crystal, system, functional, remark, result
pristine Si(100) in the p(2×2) buckled-dimer reconstruction after an uptake of 5.1 HF nm⁻², "recoil ejection of F from the surface, 7.753 eV F recoil perpendicular to and away from the surface, outermost site, 1 F–Si surface bond, cell area 1.18 nm², 0 K, one run", r²SCAN molecular dynamics, -, instantaneous Ek of F in the surface-normal direction at 6.31 fs 6.11 eV; instantaneous Ek of F in the surface-normal direction at 13.71 fs 4.09 eV; instantaneous Ek of F in the surface-normal direction at 22.51 fs 2.62 eV; instantaneous Ek of F in the surface-normal direction at 33.01 fs 1.66 eV; instantaneous Ek of F in the surface-normal direction at 46.51 fs 1.09 eV; instantaneous Ek of F in the surface-normal direction at 61.51 fs 0.83 eV
"fluorinated monoclinic HfO2(-111), with 18.3 F per nm²", "recoil ejection of F from the surface, kick along the outward normal to the F atom, which has 2 F-Hf bonds to the surface and lies 0.78 Å below the highest atom, 1.31 nm² cell at 0 K, one trajectory after a recoil of 8.674 eV", r²SCAN molecular dynamics, -, instantaneous Ek of F in the surface-normal direction at 5.89 fs 7.37 eV; instantaneous Ek of F in the surface-normal direction at 12.54 fs 5.33 eV; instantaneous Ek of F in the surface-normal direction at 19.02 fs 3.93 eV; instantaneous Ek of F in the surface-normal direction at 28.17 fs 2.72 eV; instantaneous Ek of F in the surface-normal direction at 38.96 fs 2.03 eV; instantaneous Ek of F in the surface-normal direction at 51.13 fs 1.65 eV
initially adsorbate-free TiN(100) slab with F added at an areal density of 22.4 nm⁻², "recoil ejection of F from the surface, 5.929 eV F recoil perpendicular to and away from the surface, outermost site, 1 F–Ti surface bond, cell area 0.71 nm², 0 K, one run", r²SCAN molecular dynamics, -, instantaneous Ek of F in the surface-normal direction at 7.34 fs 4.21 eV; instantaneous Ek of F in the surface-normal direction at 16.66 fs 2.33 eV; instantaneous Ek of F in the surface-normal direction at 29.38 fs 1.26 eV; instantaneous Ek of F in the surface-normal direction at 42.86 fs 0.90 eV; instantaneous Ek of F in the surface-normal direction at 59.7 fs 0.72 eV
"fluorinated α-Al2O3(0001), with 15.3 bridging F per nm²", "recoil ejection of F from the surface, 9.357 eV primary knock-on atom F in the topmost position, 2 F–Al bonds to the slab, directed along the normal toward vacuum, 1.37 nm² cell, 0 K, one simulation", r²SCAN molecular dynamics, -, instantaneous Ek of F in the surface-normal direction at 5.65 fs 8.09 eV; instantaneous Ek of F in the surface-normal direction at 11.98 fs 5.95 eV; instantaneous Ek of F in the surface-normal direction at 18.1 fs 4.37 eV; instantaneous Ek of F in the surface-normal direction at 26.81 fs 2.92 eV; instantaneous Ek of F in the surface-normal direction at 37.33 fs 1.96 eV; instantaneous Ek of F in the surface-normal direction at 49.78 fs 1.41 eV
rearranged form of amorphous SiO2 with F, "recoil ejection of F from the surface, 8.741 eV F recoil perpendicular to and away from the surface, outermost site, 1 F–Si surface bond, cell area 1.45 nm², 0 K, one run", r²SCAN molecular dynamics, a learned potential made the glass, instantaneous Ek of F in the surface-normal direction at 5.93 fs 6.92 eV; instantaneous Ek of F in the surface-normal direction at 12.92 fs 4.46 eV; instantaneous Ek of F in the surface-normal direction at 21.68 fs 2.58 eV; instantaneous Ek of F in the surface-normal direction at 32.79 fs 1.55 eV; instantaneous Ek of F in the surface-normal direction at 46.16 fs 1.07 eV; instantaneous Ek of F in the surface-normal direction at 61.28 fs 0.85 eV